At the PBE+rVV10L level, Mo2 Se1 Te3 [P3m1] shows a volume of 24.2 Å³ per atom.
According to LDA, Al1 B1 Mn6 Sb1 [P-6] (spin-restricted) (remark: doubtful: it includes the strain energy of another functional's geometry) has an energy relative to the ferromagnetic start of 40.80 meV per Mn atom.